Simulation summary

At the r2SCAN+rVV10 level, triclinic C<sub>13</sub>H<sub>12</sub>Cl<sub>2</sub>N<sub>4</sub>OPb (No. 2) shows a band gap pressure coefficient of -92.0 meV/GPa, a calculated band gap volume deformation potential of 1.53 eV, a calculated volume deformation potential of the minimum direct band gap of 1.53 eV and an incompressibility K of 16.6 GPa. According to r2SCAN meta-GGA, YZr2Ni (P4mm) has a number of electrons in occupied 4d states per Y atom of 2.2, a centre of gravity of the occupied Y 4d states with respect to the Fermi energy of -1.57 eV, a number of electrons in occupied 4d states per Zr atom of 3.1, a centre of gravity of the occupied Zr 4d states with respect to the Fermi energy of -1.47 eV, a number of electrons in occupied 3d states per Ni atom of 8.9 and a centre of gravity of the occupied Ni 3d states with respect to the Fermi energy of -2.01 eV. At the r2SCAN+U level, rhombohedral Mn2 O12 P3 Sn1 (No. 167) shows an average Bader volume of Mn of 9.0 Å^3, an average Bader volume of Sn of 11.1 Å^3, an average Bader volume of P of 2.9 Å^3 and an average Bader volume of O of 15.2 Å^3. At the r2SCAN meta-GGA level, SrMgAlSn2 (I-4m2) shows a nearest-neighbour bond length d(Al–Sn) of 2.86 Å, a nearest-neighbour bond length d(Mg–Sn) of 2.86 Å and a nearest-neighbour bond length d(Sr–Sn) of 3.56 Å. According to r2SCAN meta-GGA, monoclinic As1 Ga1 S2 Y4 (No. 10) has a V<sub>zz</sub>(Ga) of 7.99 ×10²¹ V/m², a (V<sub>xx</sub> − V<sub>yy</sub>)/V<sub>zz</sub> at the Ga site of 0.29, an abs(C<sub>Q</sub>) for Ga of 33.0 MHz, a maximum gallium nuclear quadrupole resonance (NQR) frequency of 16.8 MHz, a V<sub>zz</sub>(As) of 2.39 ×10²¹ V/m² and a (V<sub>xx</sub> − V<sub>yy</sub>)/V<sub>zz</sub> at the As site of 0.42. At the r2SCAN meta-GGA level, cubic HfCoRhZn intermetallic (No. 216) shows a ħω_p of 3.07 eV, a root mean square (RMS) electron velocity on the Fermi surface of 4.23 ×10⁵ m/s and a bulk resistivity × electron mean free path of 24.2 ×10⁻¹⁶ Ω m². At the r2SCAN meta-GGA level, orthorhombic LiMg<sub>2</sub>In<sub>3</sub> intermetallic (No. 65) shows a resistivity–mean free path product along the worst axis of 11.7 ×10⁻¹⁶ Ω m². According to r2SCAN meta-GGA, IrCu8 (I4/mmm) has a small-sphere absorption in water over the 400–700 nm range of 18 μm²/μm³ and a small-sphere absorption in water over the 700–1350 nm range of 3.9 μm²/μm³. According to r2SCAN+rVV10, tetragonal strontium manganese antimonide SrMnSb<sub>2</sub> (No. 129) has a DOS at E<sub>F</sub> with SOC of 0.16 per eV per atom. At the r2SCAN meta-GGA level, Ti4Nb2Ge3N3 (C2/c) shows an average Bader volume of Ti of 9.2 Å^3, an average Bader volume of Nb of 13.6 Å^3, an average Bader volume of Ge of 20.7 Å^3 and an average Bader volume of N of 11.0 Å^3. According to r2SCAN meta-GGA, TaMoC (P3m1) has a CIE L* of 77, a colour parameter a* of 3, a CIELAB b* of 2 and a chroma in the CIE L*a*b* colour space of 4. At the r2SCAN meta-GGA level, Hf3Zr3GeSb2 (P-62m) shows a λ<sub>dip</sub> (reflectance) of 410 nm and a minimum reflectance of the dip of 33 %. At the r2SCAN meta-GGA level, monoclinic sodium lanthanum samarium sulfide Na<sub>2</sub>LaSmS<sub>4</sub> (No. 10) shows an electron DOS effective mass of 0.82 m0, an effective density of states in the conduction band at room temperature of 1.9e+19 cm⁻³, a gap to the next-higher conduction band of 0.08 eV, a valence-band hole effective mass of 1.6 m0, a m*<sub>DOS</sub>,h of 4.8 m0 and an effective density of states in the valence band at room temperature of 2.6e+20 cm⁻³. At the r2SCAN meta-GGA level, tetragonal niobium boride Nb<sub>3</sub>B<sub>2</sub> (No. 127) shows an unscreened Drude plasma energy of 4.69 eV, a minimum Drude plasma frequency over polarization directions of 4.25 eV, an energy of the lowest plasmon mode of 22.63 eV, a total solar absorptance of an opaque surface of 42 %, a T<sub>vis</sub> of a 10 nm film of 19 % and a width of the hyperbolic frequency range of 0.00 eV. At the r2SCAN meta-GGA level, orthorhombic LaIrPd intermetallic (No. 74) shows a resistivity–mean free path product along the worst axis of 19.5 ×10⁻¹⁶ Ω m². At the r2SCAN meta-GGA level, monoclinic hafnium manganese arsenide HfMnAs (No. 11) shows a number of electrons in occupied 5d states per Hf atom of 3.3, a centre of gravity of the occupied Hf 5d states with respect to the Fermi energy of -2.98 eV, a number of electrons in occupied 3d states per Mn atom of 5.8, a centre of gravity of the occupied Mn 3d states with respect to the Fermi energy of -2.40 eV, a number of electrons in occupied 4s states per As atom of 1.5 and a centre of gravity of the occupied As 4s states with respect to the Fermi energy of -12.77 eV.